Simulation summary

1. SiGe5N8 [Pm, monoclinic], +0.75% biaxial strain in the (001) plane: DFT-PBEsol calculated smallest direct gap 2.434 eV
2. sinoite (disilicon dinitride oxide), -1% uniaxial strain along [001]: HSE06@PBE calculated smallest direct gap 6.566 eV
3. AuSbF4 [Cmmm, orthorhombic]: optB88-vdW calculated E_gap 0.45 eV
4. WSeTe, two-dimensional structure: DFT-PBEsol calculated E_gap 1.47 eV
5. MgGeSi2P4 [I-4]: PET-OMat-S (machine-learned potential) ΔE_f -0.16 eV atom⁻¹
6. Co2Ni2Al3 [R-3m, rhombohedral], -1.2% biaxial strain in the (0001) plane: DFT-PBE DOS within ~0.2 eV of E_F 1.090 states/eV per atom, electron spin polarization in an energy window around E_F -45.13 %, highest spin moment of any atom 1.098 Bohr magnetons
7. Fe4GeSi3 [R3, rhombohedral], +2% biaxial strain in the (0001) plane: DFT-PBEsol out-of-plane strain normal to (0001) -1.186 %
8. In6PAs5 [P3m1]: SevenNet-l3i5 (machine-learned potential) elastic constant C44 20.69 GPa, ν_VRH 0.300, Vickers hardness (empirical model) 3.466 GPa, aggregate compressional wave velocity V_P 3.929 km s⁻¹, speed of sound (shear waves, polycrystal) 2.101 km s⁻¹, Debye temperature from elastic constants 227.1 K
9. Bi4Se3 [R-3m]: DFT-PBEsol ΔE_f -0.27 eV atom⁻¹
10. CsNbSe3 [Pm-3m, cubic]: SevenNet-0 (machine-learned potential) ΔE_f -0.76 eV atom⁻¹
11. BaCaTi2O6 [Amm2, orthorhombic]: SevenNet-l3i5 (machine-learned potential) ΔE_f -3.10 eV atom⁻¹
12. W3Mo [P2/m, monoclinic]: DFT-PBEsol DOS within ~0.4 eV of E_F 0.525 states/eV per atom
13. Ca6PAsCl6 [P4/mmm, tetragonal]: DFT-r2SCAN calculated E_gap 2.19 eV
14. KAgSiF6 [F-43m, cubic]: DFT-PBE static dielectric constant 6.9
15. δ′-NbN [P63/mmc]: DFT-PBE DOS within ~0.2 eV of E_F 0.196 states/eV per atom, mean magnitude of the group velocity on the Fermi surface 4.844 10⁵ m/s
16. MgZnSe2 [P3m1]: DFT-PBE cell volume per atom 25.2 Å^3/atom